DFT results

When SrPdNiZn (space group #160) is calculated with DFT (LDA), the calculated electronic band gap is 0.00 eV.

We ran PBEsol on HSE06 bands+SOC on GaAlN2 (space group I-42d) (+0.8% biaxial strain in the (100) plane) (remark: doubtful) and found that its hole mobility μh at 300 K (averaged over directions) is 48.16 cm² V⁻¹ s⁻¹, its average hole mobility in the strained plane at 300 K is 47.02 cm² V⁻¹ s⁻¹ and its hole mobility μh normal to the plane of strain at 300 K is 50.44 cm² V⁻¹ s⁻¹. Measurements on Al0.5Ga0.5N (alloy, wurtzite, P63mc) find a hole mobility of 2.7 cm²/(V s) (film, 2.2e+17 carriers per cm³, p-type, Mg-doped, on AlN/sapphire template).

When AlBP2 (space group #115) is calculated with DFT (r2SCAN) (remark: without LO-TO splitting), the ω_max(Γ) is 673 cm⁻¹.

We ran DFT (r2SCAN) on ZrTi2CuCd2 (space group #139) (cell parameters taken from ZrTi2CuIn2) and found that its mean nearest-neighbour distance is 2.871 Å and its ⟨dNN⟩ (Cd site, 12-fold coordination) is 3.024 Å.

We ran SevenNet-0 (machine-learned potential) on Cr3Si (space group #225) (uniaxial strain ∥ [001]: +1.6%, transverse dimensions constant) (remark: without LO-TO splitting) and found that its ω_max(Γ) is 313 cm⁻¹.

When ThOsH6 (space group #166) (at 2 GPa) is calculated with hybrid DFT (HSE06), the lowest zone-centre optic mode frequency (negative when imaginary) is 67.85 cm⁻¹.

When Nb5Mo3 (space group #123) is calculated with DFT (PBEsol) (remark: without LO-TO splitting), the ω_max(Γ) is 255 cm⁻¹.

When Ba3Ca3Bi2SbH3 (space group #155) (at 8 GPa) is calculated with HSE03, the calculated lowest direct bandgap is 0.670 eV.

We ran DFT (PBEsol) on Mg2SnSe4 (space group I-42m) (on the lattice of Mg2GeSe4) and found that its εs is 8.8.

We ran DFT (PBEsol) on YTiN2 (space group #166) and found that its D(E) averaged from about 0.2 eV below to about 0.2 eV above EF is 0.311 states/eV per atom, its average Fermi velocity is 6.074 10⁵ m/s, its G_VRH is 158.1 GPa, its E_Hill is 384.2 GPa, its elastic stiffness c11 is 406.4 GPa and its elastic stiffness c12 is 113.8 GPa.

We ran DFT (PBEsol) on Al2ScPd3 (space group #123) (remark: without LO-TO splitting) and found that its ω_max(Γ) is 301 cm⁻¹.

When Cu2CdSiSSe3 (space group Cm) (-1.6% uniaxial strain along [100]) is calculated with r2SCAN+rVV10, the E(ε) − E(0) is 1.279 meV atom⁻¹ and the σ (uniaxial, tension positive) is -1.206 GPa.

We ran DFT (r2SCAN) on Mo2Ir (space group P-6m2) and found that its D(E) averaged from about 0.2 eV below to about 0.2 eV above EF is 0.840 states/eV per atom.

We ran DFT (r2SCAN) on WTiZr2S8 (space group #12) and found that its D_calc is 4.367 g/cm^3, its mean nearest-neighbour distance is 2.454 Å, its lattice constant a is 12.04 Å, its lattice constant b is 7.383 Å, its cell parameter along the c axis is 6.876 Å and its conventional-cell β is 123.4 degrees.

We ran MACE-MPA-0 (machine-learned potential) on CsVTeSe2 (space group P-1) and found that its V/N is 35.6 Å³/atom.

When BaSr2Sb2 (space group P-3m1) is calculated with DFT (LDA), the elastic stiffness c33 is 35.65 GPa, the elastic stiffness c44 is 20.92 GPa, the Poisson's ratio (Hill) is 0.283, the polycrystalline longitudinal sound velocity is 3.372 km s⁻¹, the S-wave velocity of the polycrystalline material is 1.855 km s⁻¹ and the Debye temperature from elastic constants is 183.6 K.